reaction Ru(cymene)(chd)* → Ru(cymene)* + chd* on Ru(0001) precovered with 10.1 H per nm², 1.59 nm² cell, chd: 1,3-cyclohexadiene, cymene: p-cymene; harmonic transition-state theory on r²SCAN+rVV10//rev-vdW-DF2 (remark: the same calculation in rev-vdW-DF2 missed its lab check on clean surfaces' barriers; the layer rearranges into a higher form than its reference, and a lower one may exist; the search may have missed a lower arrangement of the layer; the path may rise further; only an estimate, as no saddle converged; may be too fast, as any rise to the separated fragments isn't counted); log10 of the forward rate constant in s⁻¹ (200 °C): 0.1; log10 of the forward rate constant in s⁻¹ (300 °C): 2.4; log10 of the forward rate constant in s⁻¹ (400 °C): 4.0